Calculated properties

Crystal & Space group & Theory & Electron density-of-states effective mass [m0] & N$_c$ at 300 K [cm⁻³] & ΔE to next CB (same spin) [eV] & Energy offset to the CBM of the other spin channel [eV] & m$_h$* [m0] & Hole DOS mass m$_{dh}$ [m0] \\
\hline
Mn5Sn(PO4)6 & P1 & r²SCAN+U & 2.5 & 9.7e+19 & 0.09 & 0.45 & 2.9 & 2.0 \\
RaNbF$_6$ & C2/m, #12 & r2SCAN & 6.7 & 4.3e+20 & 0.03 & 0.45 & 49 & 22 \\